mixed-valence perovskite CsAuCl3 by r²SCAN+D3 → theoretical electronic band gap 0.64 eV
barite-type BaCrO4 by HSE06+D3 → theoretical smallest direct gap 4.58 eV [measured: band gap = 2.6 eV]